Simulation summary

amorphous multicomponent oxide with In, Ga and Zn cations in a mole ratio of 3:1:1, O atom (bonded to 3 In and 1 Zn; 3.21 Å from the defect) at an O vacancy holding one H (charge +1; as H on metal; the missing O was bonded to 3 In; nearest metals In at 2.0 Å, In at 2.1 Å, In at 2.2 Å, In at 3.2 Å and Ga at 3.6 Å) by HSE06 on r2SCAN geometries (remark: such values missed their lab check; a learned potential made the glass) -> oxygen-17 quadrupolar coupling C_Q 2.18 MHz